First-principles data

According to r²SCAN, CuMn3C (Pm-3m, cubic) has a net spin moment of 0.00 Bohr magnetons per atom.